Simulation summary

With PBEsol+DMFT, we obtain for LaCoGe [P4/nmm, tetragonal] (-0.75% biaxial strain in the (001) plane) a calculated energy band gap of 0.00 eV.

Calculations on NbS2 [R-3m, rhombohedral] (+3% uniaxial strain along [1-100]) with HSE06+D3(BJ) yield a calculated energy band gap of 0.00 eV. In the lab, unstrained NbS2 (2H, P63/mmc) shows a band gap of 0 eV (a metal, no gap).